First-principles data

formula	system	functional	remark	E(separated products) − E(separated reactants) [eV]
bare Ru(0001)	reaction [C2H5O]* + Hf(MeCp)2Me(OMe) → Me* + [C2H5O]Hf(MeCp)2(OMe) (Hf(MeCp)2Me(OMe) = methoxo(methyl)bis(methylcyclopentadienyl)hafnium) at a full inhibitor layer of ethanol (bound by EtOH → C2H5O* + ½ H2; 5.7 per nm²), less one molecule per cell,, 1.57 nm² cell	rev-vdW-DF2//r2SCAN+rVV10	not checked against measurements; the separated products may be too high	0.30